Calculated properties

Q: What does r2SCAN with semicore states give for a Ga atom (bonded to 4 O at 1.81 to 1.88 Å) (the 2nd highest in coupling of 3 such) in a-InGaZnO4 obtained at a quenching rate of 3 K ps⁻¹ (quenched, defect-free, sample ID 6) (remark: such values missed their lab check; a learned potential made the glass)?
A: The nuclear quadrupole coupling constant C_Q of ⁷¹Ga is -12.5 MHz.

Q: What does PBEsol ΔSCF on r2SCAN+rVV10 geometries give for an O atom (bonded to H and C, and to Hf of the surface; accepting an H bond from N, donating an H bond to O) of intact adsorbed iPrOH on aminated m-HfO2(001) surface with bridging NH2 and bridging OH coverages of 3.8 and 3.8 nm⁻², respectively (adsorption density 0.95 nm⁻²) (remark: not checked against measurements; the surface is metastable, as it has a lower form)?
A: The O 1s BE shift vs. O bound to H and C in IPA vapor is -0.87 eV.

Q: What does r2SCAN with HSE06 band edges give for the point defect Pt_In in InAl3As4 (P-43m, cubic) (atomically ordered alloy, growth limit most favourable to defect formation, platinum and indium chemical potentials of -1.24 and -0.51 eV, respectively, measured from the elements) (remark: not checked against measurements)?
A: The defect formation energy with EF halfway between the VBM and CBM is 2.78 eV.

Task: estimate the HSE result for Au on Zr's site in monoclinic ZrO2 (P21/c) (charge -2, spin 1/2, about C1 symmetry, nucleus: O with 2 Zr at 1.98 to 2.12 Å and 1 Au at 2.06 Å, 2.06 Å from the atom with the most spin).
Answer: site-projected net spin of p character (PAW sphere) 0.073 electrons

Q: What does HSE06 on r2SCAN geometries give for an O atom (bonded to 1 In, 1 Ga and 1 Zn; 3.20 Å from the defect) at interstitial H (charge -1; as H on metal; nearest metals Ga at 1.6 Å, In at 1.9 Å, Zn at 2.7 Å, Zn at 3.0 Å and Ga at 3.2 Å) in amorphous In-Ga-Zn oxide (In:Ga:Zn = 2:1:3) (remark: such values missed their lab check; a learned potential made the glass; usually not the lowest form at this charge)?
A: The C_Q(¹⁷O) is 4.86 MHz.

Task: estimate the r2SCAN molecular dynamics result for the recoil ejection of SiF(OH) from the surface of HF-modified α-quartz SiO2(0001) (initially bare, siloxane-bridged, 3.5 HF/nm²) (entire SiF(OH) fragment knocked perpendicularly away from the surface, initially held by 2 Si–O bonds with its Si atom 2.08 Å lower than the highest atom, lateral cell area 1.44 nm², 0 K) (remark: not checked against measurements).
Answer: kinetic energy left in the outward centre-of-mass motion of SiFO(OH) once free of the surface, estimated for a recoil of 19.79 eV 0.08 eV

Q: What does r²SCAN give for the 102 O atoms in amorphous mixed oxide of indium, gallium and zinc in the atomic proportions 3:2:1 (quenched, defect-free, sample ID 6) (remark: not checked against measurements; a learned potential made the glass)?
A: The initial-state O 1s core-electron binding energy (CEBE) relative to the mean of all O atoms, averaged across the 12 with bonds to 3 In and 1 Zn is -0.05 eV, the initial-state contribution to the oxygen 1s binding-energy shift, averaged over the 6 atoms bonded to 4 In and referenced to the average of all oxygen atoms is -0.09 eV, the initial-state O 1s core-electron binding energy (CEBE) relative to the mean of all O atoms, averaged across the 13 with bonds to 1 In and 2 Ga is 0.14 eV and the mean initial-state ΔEB(O 1s) of the 10 atoms bonded to 1 In, 1 Ga and 1 Zn (vs. mean of all O) is -0.14 eV.

Q: What does G0W0@ωB97X-D3(BJ)//ωB97X-D3(BJ) give for gaseous GaMe2(iBu) (name: isobutyldimethylgallium) (remark: not checked against measurements)?
A: The negative of the energy of occupied level 2 relative to vacuum, counted from the highest, degenerate levels grouped is 9.7 eV, the negative of the energy of occupied level 3 relative to vacuum, counted from the highest, degenerate levels grouped is 11.7 eV, the negative of the energy of occupied level 4 relative to vacuum, counted from the highest, degenerate levels grouped is 11.7 eV, the negative of the energy of occupied level 5 relative to vacuum, counted from the highest, degenerate levels grouped is 12.3 eV, the negative of the energy of occupied level 6 relative to vacuum, counted from the highest, degenerate levels grouped is 13.1 eV and the negative of the energy of occupied level 7 relative to vacuum, counted from the highest, degenerate levels grouped is 13.6 eV.

Q: What does optB88-vdW//rev-vdW-DF2 give for the elementary step *AlH2(N(CH3)3) → *AlH2 + *N(CH3)3 on the (111) surface of platinum (remark: this method puts whole depositions too far uphill; a pose with a barely broken bond is lower; a bond is so stretched that an adsorbate may be little more than its pieces)?
A: The reaction energy relative to isolated adsorbed species, without coadsorbate interactions is -2.87 eV.

Task: estimate the RPBE//rev-vdW-DF2 result for the reaction Al(CH3)2Cl* → Al(CH3)2* + Cl* on Al/Ni-terminated NiAl(110) precovered with 2.4 acac per nm² (1.64 nm² cell, acac: acetylacetonate) (remark: the saddle has no imaginary mode on a rigid slab; the reactant is unbound in this method, so this means little).
Answer: activation energy from the adsorbed reactant 0.03 eV

Q: What does r2SCAN on HSE06 geometries give for the Se_Si–B_Si complex in diamond cubic Si (charge 0, spin 1/2, about Cs symmetry, nucleus: Si with 3 Si at 2.34 to 2.35 Å and 1 Se at 2.51 Å, 4.02 Å from the atom with the most spin) (remark: probably depends on the cell's size)?
A: The net unpaired spin inside the atomic Voronoi polyhedron is 0.098 electrons.

Task: estimate the LAK on r2SCAN geometries result for an O atom (bonded to 2 In and 1 Zn; 3.21 Å from the defect) at an O vacancy with one H 3.1 Å away (charge -1; as H on metal; the missing O was bonded to 1 In, 1 Ga and 2 Zn; the metals nearest to the vacant site are In at 1.7 Å, In at 2.1 Å, Zn at 2.2 Å, Ga at 2.7 Å and Zn at 3.2 Å) in amorphous In-Ga-Zn oxide (In:Ga:Zn = 1:1:2) (remark: such values missed their lab check; a learned potential made the glass; metals trap two of the electrons, and in HSE06 such forms are almost never as stable as charge +1; includes a lasting rearrangement of the glass; the sign means little, as η is near 1).
Answer: C_Q(¹⁷O) 1.93 MHz

Q: What does LAK with a full core hole on r2SCAN geometries give for an O atom (of a hydroxyl; neighbours Ga at 1.87 Å (which has 4 O), Ga at 1.96 Å (6 O); H at 0.976 Å; 0.98 Å from the defect) at interstitial H (charge +1; as a hydroxyl; nearest metals Ga at 2.4 Å, Ga at 2.5 Å, In at 3.0 Å, Ga at 3.2 Å and Ga at 3.3 Å) in amorphous In-Ga oxide (In:Ga = 1:2) (1 eV broadening, energy scale calibrated to ZnO's measured peak) (remark: such values missed their lab check; a learned potential made the glass; includes a lasting rearrangement of the glass)?
A: The O K-edge XANES onset energy at σ = 0.25 Mb is 534.31 eV, the centroid energy of the O K-edge absorption spectrum between 528 and 548 eV is 539.59 eV and the photon energy hν of the single maximum in the O K-edge photoabsorption cross-section is 537.6 eV.

Q: What does LAK on r2SCAN geometries give for an O atom (bonded to 1 In and 3 Zn at 1.98 to 2.33 Å) in a-In-Zn-O (cation ratio In:Zn = 1:2) (quenched, defect-free, sample ID 5) (remark: such values missed their lab check; a learned potential made the glass)?
A: The C_Q(¹⁷O) is 3.38 MHz.

Q: What does LAK with a full core hole on r2SCAN geometries give for an O atom (neighbours Ga at 1.79 Å (which has 4 O), Zn at 1.96 Å (4 O), Zn at 1.99 Å (4 O), Zn at 2.38 Å (5 O)) in a-Ga-Zn-O (cation ratio Ga:Zn = 5:1) (pristine structure from quench run 6, 1 eV line broadening, absolute energy scale set by the measured peak of ZnO) (remark: not checked against measurements; a learned potential made the glass)?
A: The O K-edge XANES peak cross-section (only peak) is 1.10 Mb.

Task: estimate the PBEsol on r2SCAN geometries result for Be diffusion by exchange with a vacancy in HfN (Fm-3m, cubic) (occupying the Hf lattice site, associated with a missing Hf atom) (remark: the same calculation in r2SCAN missed its lab check).
Answer: activation energy of diffusion at a fixed vacancy concentration 3.26 eV